{"formula": "AgAl3", "sg": "P-6m2", "xc": "WC", "theoretical band gap Eg [eV]": 0.0}